VLiOF3 [P2_1, No. 4] by DFT-r2SCAN -> largest spin moment on one atom 1.090 μB
CoCuSn2 [P-3m1], -1.5% biaxial strain in the (11-20) plane by WC -> density of states within about 0.2 eV of the Fermi level 0.636 states/eV per atom, mean Fermi velocity 5.478 10⁵ m/s
brucite-type H2CdO2, -0.5% biaxial strain in the (0001) plane by r2SCAN+D3(BJ) -> energy relative to the unstrained cell 0.340 meV/atom, mean in-plane stress, positive in tension -0.778 GPa
ScGe2SbSe5, two-dimensional (2D) nanosheet, +3% biaxial strain in its plane by DFT-PBE (remark: doubtful) -> ionization energy 5.27 eV
ordered Hf0.5Zr0.5O2 [Cmmm, No. 65] by DFT-PBEsol -> energy relative to the P-4m2 structure 30.18 meV/atom
HgLi2I4 [P-42m, No. 111] by LAK (remark: doubtful: it includes the strain energy of another functional's geometry) -> energy of formation -1.05 eV/atom
CuNb [R-3m, No. 166] by DFT-PBE -> density of states within about 0.2 eV of the Fermi level 0.888 states/eV per atom, mean Fermi velocity 5.255 10⁵ m/s
W3CrC2N2 [Fmm2, No. 42] by SevenNet-0 (machine-learned potential) -> energy of formation -0.09 eV/atom